{"formula": "xenotime yttrium phosphate", "sg": "I4₁/amd", "xc": "r²SCAN", "bulk-to-shear modulus ratio": 2.29, "longitudinal speed of sound [km/s]": 7.46, "sound velocity vT (shear mode) [km/s]": 3.92, "average elastic wave velocity vm [km/s]": 4.38, "ΘD [K]": 570, "amorphous limit of the lattice thermal conductivity [W/mK]": 1.6}